N_O in hexagonal La2O3 (space group P-3m1) (total magnetic moment 0 μB for q = +7 and 1 μB for q = +6, metastable configuration at q = +6) was studied in DD-r2SCAN (remark: it has rearranged away from the named sites; one charge is never the lowest (negative U); an unsure charge correction; the host also self-traps holes; such barriers missed their lab check, and real ones can be far lower), where its nonradiative hole capture barrier in the Marcus approximation, charge state +6 before capture equals 1.73 eV.
Within DFT-r2SCAN, Zn on C's site in C (space group Fd-3m) (net spin 3 μB at charge +1 and 2 μB at charge 0) (remark: the spin is unsure; the carrier changes its orbital on the way; such barriers missed their lab check, and real ones can be far lower) is found to have a nonradiative hole capture barrier in the Marcus approximation, charge state 0 before capture of 0.32 eV.
A vanadium-for-zinc substitution in zinc-blende ZnS (total magnetization (μB): 2 for q = +1, 3 for q = 0) was studied in HISS (remark: such barriers missed their lab check, and real ones can be far lower), where its activation barrier for capture of an electron at charge +1, Marcus model equals 1.13 eV, its ΔE_b for hole capture, q = 0 (classical, from potential energy curves along the configuration coordinate) equals 0.72 eV and its nonradiative hole capture barrier in the Marcus approximation, charge state 0 before capture equals 0.69 eV.
O_i in wurtzite AlN (total magnetic moment 1 μB for q = -1 and 0 μB for q = -2, metastable configuration at q = -1) was studied in DFT-HSE06 (remark: one charge is never the lowest (negative U); other motions may carry the capture; such barriers missed their lab check, and real ones can be far lower), where its nonradiative hole capture barrier in the Marcus approximation, charge state -2 before capture equals 0.22 eV.